Simulation summary

Within r2SCAN, the carbon–fluorine complex (C_O–F_O) in low quartz (O2Si) (total magnetic moment 0 μB for q = +1 and 1 μB for q = 0) (remark: such values missed their lab check) is found to have a PL band width W(0 K) for electron capture by the +1 state of 0.63 eV.

The silicon–strontium complex (Si_Hf–Sr_Hf) in baddeleyite-type HfO2 (charge -1, spin 1/2, about C1 symmetry, nucleus: O with 1 O at 2.08 Å and 3 Hf at 2.10 to 2.16 Å, with the most spin) was studied in HSE06 (remark: this charge is never the stable one), where its atomic p spin population ρ_p (PAW sphere) equals 0.434 electrons.